1. gas-phase reaction AlMeF2 → AlMeF + F: PBE0-D3(BJ) Al-L bond length in the reactant (L = leaving ligand, bound through F) 1.644 Å, total Mayer-Wiberg bond order to the leaving ligand 0.66, relaxed stretching force constant of the bond being broken 465 N/m, Q_Bader(L), L = leaving ligand, reactant geometry -0.88 e, electronic dissociation energy to unrelaxed fragments 644 kJ/mol